DFT results

Q: What does PET-MAD-S 1.6 (machine-learned potential) give for W₃VC₄ [Amm2, No. 38]?
A: The compression modulus is 310 GPa.

Task: estimate the r2SCAN meta-GGA result for CaGaH₅ [P2₁, No. 4] (under biaxial strain of +1% in the (001) plane) (remark: without LO-TO splitting).
Answer: highest-frequency Γ mode without LO–TO splitting 1969 1/cm

Q: What does DFT (PBEsol) give for Ta₄SiCN₂ [Pmm2, No. 25]?
A: The intrinsic resistivity at 300 K is 65.2 μΩ·cm.

Task: estimate the LAK result for Ag3CuNi2Sn2 [Amm2] (remark: doubtful: it includes the strain energy of another functional's geometry).
Answer: formation enthalpy 0.25 eV per atom

Task: estimate the r2SCAN meta-GGA result for Sr2Ag8ZnHg [P-6m2].
Answer: mass per unit volume 8.310 g/cm^3, mean NN distance 2.867 Å, a 5.766 Å, lattice parameter c 9.051 Å, average distance between Zn and its 6 nearest neighbours 2.752 Å and average distance between Hg and its 6 nearest neighbours 2.862 Å

Q: What does HSE06 hybrid DFT give for In₂Al₃As₄Sb [R3m, No. 160]?
A: The calculated bandgap energy is 1.07 eV.

Task: estimate the r2SCAN meta-GGA result for Pb₂ZnSeTe₂ [I-4m2, No. 119].
Answer: mass per unit volume 5.940 g/cm^3, mean NN distance 2.819 Å, a 4.581 Å, lattice parameter c 21.68 Å and avg. NN distance at the Pb site (4 neighbors) 3.044 Å

Q: What does r2SCAN+rVV10 give for Sr₃CoO₆ [C2/m, No. 12]?
A: The magnetization M is 0.30 Bohr magnetons per atom.

Task: estimate the HISS result for Rh₂CuAl [P4mm, No. 99].
Answer: calculated bandgap energy 0.00 eV

Task: estimate the r2SCAN meta-GGA result for MgHg₃ZnTe₅ [R3m, No. 160].
Answer: formation enthalpy -0.43 eV per atom

Task: estimate the HSE06 hybrid DFT result for ZrMoN [Pmn2₁, No. 31].
Answer: calculated bandgap energy 0.00 eV

Q: What does DFT-LDA give for YGaO₂Se [P4mm, No. 99]?
A: The electron effective mass is 0.20 mₑ.